Simulation summary

Within r2SCAN shifted to the HSE06 gap, Cs$_2$PtH$_6$ [Fm$\bar{3}$m, cubic] is found to have a refractive index at long wavelengths of 1.72, an electronic permittivity of 2.95, a refractive index at 589 nm of 1.76, a Abbe number of 27, an onset of direct absorption at 1 per μm of 4.90 eV and a theoretical onset above band gap of 0.00 eV.

Within r2SCAN+U shifted to the HSE06 gap, KPb2UBr8 [P2/m] is found to have a refractive index at long wavelengths of 1.95, an electronic permittivity of 3.82, a refractive index at 589 nm of 2.06, a birefringence at long wavelengths of 0.053, a birefringence at 589 nm of 0.071 and an onset of direct absorption at 1 per μm of 2.45 eV.

CsNbMoO$_6$ [P3, trigonal] was studied in r2SCAN shifted to the HSE06 gap, where its refractive index at long wavelengths equals 1.96, its electronic permittivity equals 3.86, its refractive index at 589 nm equals 2.02, its birefringence at long wavelengths equals 0.208, its birefringence at 589 nm equals 0.236 and its Abbe number equals 23.

BaZnGaF$_7$ [P2$_1$/c, monoclinic] was studied in r2SCAN shifted to the HSE06 gap, where its refractive index at long wavelengths equals 1.51, its electronic permittivity equals 2.27, its refractive index at 589 nm equals 1.51, its birefringence at long wavelengths equals 0.012, its birefringence at 589 nm equals 0.012 and its Abbe number equals 100.

RbLaSiS$_4$ [Pnma, orthorhombic] was studied in r2SCAN+rVV10 shifted to the HSE06 gap, where its refractive index at long wavelengths equals 2.16, its electronic permittivity equals 4.66, its refractive index at 589 nm equals 2.24, its birefringence at long wavelengths equals 0.061, its birefringence at 589 nm equals 0.076 and its Abbe number equals 19.

Within r2SCAN+rVV10 shifted to the HSE06 gap, C$_{18}$H$_{28}$Cl$_4$N$_4$O$_{10}$S$_2$Zn [P$\bar{1}$, triclinic] is found to have a refractive index at long wavelengths of 1.70, an electronic permittivity of 2.90, a refractive index at 589 nm of 1.74, a birefringence at long wavelengths of 0.259, a birefringence at 589 nm of 0.291 and a Abbe number of 28.

V$_3$AsO$_9$ [Cc, monoclinic] was studied in r2SCAN shifted to the HSE06 gap, where its refractive index at long wavelengths equals 1.93, its electronic permittivity equals 3.73, its refractive index at 589 nm equals 2.01, its birefringence at long wavelengths equals 0.039, its birefringence at 589 nm equals 0.049 and its Abbe number equals 15.

BaAg$_2$Te$_2$ [P$\bar{1}$, triclinic] was studied in r2SCAN+rVV10 shifted to the HSE06 gap, where its refractive index at long wavelengths equals 2.88, its electronic permittivity equals 8.32, its refractive index at 589 nm equals 3.50, its birefringence at long wavelengths equals 0.209, its birefringence at 589 nm equals 0.378 and its onset of direct absorption at 1 per μm equals 1.84 eV.

Ba$_3$La$_3$Ti$_4$NbO$_{18}$ [R3m, rhombohedral] was studied in r2SCAN shifted to the HSE06 gap, where its refractive index at long wavelengths equals 2.24, its electronic permittivity equals 5.00, its refractive index at 589 nm equals 2.31, its birefringence at long wavelengths equals 0.063, its birefringence at 589 nm equals 0.070 and its Abbe number equals 24.

Within r2SCAN+rVV10 shifted to the HSE06 gap, OsC$_3$O$_3$I$_2$ [C2/m, monoclinic] is found to have a refractive index at long wavelengths of 2.07, an electronic permittivity of 4.30, a refractive index at 589 nm of 2.17, a birefringence at long wavelengths of 0.092, a birefringence at 589 nm of 0.132 and a Abbe number of 14.

Within r2SCAN shifted to the HSE06 gap, Cs2RbHfOF5 [I4mm] is found to have a refractive index at long wavelengths of 1.55, an electronic permittivity of 2.39, a refractive index at 589 nm of 1.56, a birefringence at long wavelengths of 0.054, a birefringence at 589 nm of 0.058 and a Abbe number of 67.

GeO [P2$_1$2$_1$2$_1$, orthorhombic] was studied in r2SCAN shifted to the HSE06 gap, where its refractive index at long wavelengths equals 2.47, its electronic permittivity equals 6.08, its refractive index at 589 nm equals 2.67, its birefringence at long wavelengths equals 0.307, its birefringence at 589 nm equals 0.420 and its onset of direct absorption at 1 per μm equals 1.66 eV. Experiment gives GeO (amorphous) a refractive index of 1.78.